formula  case  theory  remark  result
Si(110) surface with Cl termination  reaction SiCl2(g) + Cl* → SiCl3* (insertion in a surface bond) at a surface Si atom, 1.25 nm² cell  HSE06-D3(BJ)//r²SCAN+rVV10  not checked against measurements; includes the strain of a crowded layer  reactant adsorption energy (negative if bound) -0.43 eV; E(product) − E(separated reactants) -0.93 eV
amorphous SiO₂ (4.1 OH/nm²)  etch step (*O)2SiF2 + HCl(g) → (*O)SiClF2 + *OH (HCl breaking the Si-O back bond), at a site where one Si atom starts bonded to F at 1.58, F at 1.58, O at 1.59, O at 1.61 Å, 1.45 nm² cell  ωB97M-V//r²SCAN+rVV10  not checked against measurements; one patch of a glass that a learned potential made; one site of one small amorphous model; the reference surface relaxed to a lower form; the surface is metastable, as it has a lower form  reactant adsorption energy before reaction (negative means binding) -0.31 eV; energy of the product relative to the separated reactants 0.26 eV; ΔE_rxn (separated reactants → product, most favourable site found) 0.04 eV